Simulation summary

the study of adsorption in BEEF-vdW (on RPBE's structures) run on tetragonal Tm5Ir4Si10 in P4/mbm, (110) facet finished: BEEF-vdW ensemble uncertainty in the H adsorption energy = 0.14 eV, σ(E_ads) of CO from the BEEF-vdW ensemble = 0.17 eV, BEEF-vdW ensemble uncertainty in the adsorption energy difference between H and CO = 0.17 eV
r2SCAN+U run on NiUO4 in Imma finished: O vacancy formation energy E_vac at the surface = 3.69 eV
r2SCAN+rVV10 run on monoclinic GeI2Cl in C2/m, (131) facet finished: surface energy γ = 0.12 J/m^2
r2SCAN run on monoclinic RuIr8As23 in Pm, (010) facet (remark: may be polar) finished: surface energy γ = 1.15 J/m^2
r2SCAN run on hexagonal NaMo3S3 in P63/m, (10-10) facet finished: work function = 3.72 eV
r2SCAN+rVV10 run on cubic zirconium oxide sulfide in P213, (110) facet finished: surface energy γ = 1.16 J/m^2
r2SCAN run on cubic Cs16ClF15 in Fm-3m, (100) facet (remark: perhaps lowered by a distortion) finished: surface energy γ = 0.19 J/m^2
r2SCAN run on trigonal Mg3CuZn2Sn3 in P3m1 finished: net magnetic moment μ = 0.00 μ_B/atom
r2SCAN+rVV10, harmonic run on Ag2InBSe4 in I-4 finished: r2SCAN frequency of the lowest optical mode at Γ (negative values denote imaginary frequencies) = 11 cm-1, maximum Γ-point phonon frequency ω_max (r²SCAN, no non-analytic term correction) = 539 cm-1, lowest r2SCAN vibrational frequency among modes that double the unit cell (negative for an imaginary mode) = 21 cm-1, maximum phonon frequency (r2SCAN) = 567 cm-1
HSE06 run on Ag2GaAlO4 in P-3m1, neutral O vacancy, O-rich finished: formation enthalpy = 3.90 eV
r2SCAN+rVV10 run on tetragonal ScPd5Sn in P4/mmm finished: calculated density = 9.77 g/cm^3, formation energy with respect to competing phases = 24 meV per atom, E_coh per atom = 4.98 eV per atom, electronic density of states at the Fermi level N(EF) = 0.21 per eV per atom
HSE06 run on monoclinic Ag2In2Se3S in C2 finished: calculated VBM–CBM gap = 1.07 eV